DFT results

## aqueous cleavage of the In-O bond of In(OH)2(H2O)-OZn(OH)(H2O)2 (a cluster model of an oxide of In, Ga, Zn or Sn, such as IGZO or ITO) by H2O2 (keeping its O-O bond), 3 further explicit waters, etchant at 1 mol/L, a path on which the metal first binds the new group
ωB97M-V/C-PCM//B3LYP-D4 results
remark: this method missed its lab check; includes the metal's uptake of water; the metal may hold too few waters; forms with a further bridge, which can be much lower, were left out
G(reactant complex) − G(separated reactants) at 25 °C: -4.6 kJ mol⁻¹
ΔG‡(TS1) vs. separated reactants (In–O formation, 25 °C): -1.8 kJ mol⁻¹
ΔG for forming the first intermediate, with the bond unbroken and a new non-water ligand on the metal, from the separate reactants at 25 °C: -14.4 kJ mol⁻¹
ΔG(separated reactants → TS2) at 25 °C (H transfer): -12.2 kJ mol⁻¹
Gibbs energy of the 2nd intermediate with respect to the infinitely separated reactants at 25 °C (bond retained, new group other than water coordinated to the metal): -10.8 kJ mol⁻¹
Gibbs energy ΔG of transition state 3 (hydrogen transfer step) with respect to infinitely separated reactants at 25 °C: 23.5 kJ mol⁻¹

## amorphous SiO₂ with a surface OH density of 4.1 nm⁻², band of the antisymmetric Si-O stretch of O bonded to two Si (one mode per cell) at the reacting site after the step O-H* + SiH2I2 → O-SiH2I* + HI, 1.5 nm² cell
DFT-PBEsol results
remark: not checked against measurements; one small patch, and a learned potential made the glass; the product may have lower forms; rough, from few k-points
infrared intensity per cell, sum of the two in-plane polarizations: 510 km/mol

## alpha-silicon nitride, Crᵢ
DD-RSH-CAM results
remark: a lower state may be missing; less sure for a partly filled d or f shell; this method missed its lab check
double donor level (+/2+) above Ev: 2.85 eV
double donor level (+/2+) below Ec: 4.41 eV
transition level (3-/+) above Ev: 6.03 eV
transition level (3-/+) below Ec: 1.22 eV

## diamond-cubic germanium, Naᵢ, in the growth that favours it most, with chemical potentials relative to the elements of -0.42 eV for Na
r2SCAN with HSE06 band edges + a hydrogenic model with r2SCAN's band mass results
remark: an unsure finite-size correction; a lower state may be missing; not checked against measurements
charge-state 0 formation energy (EF at the VB maximum): 1.84 eV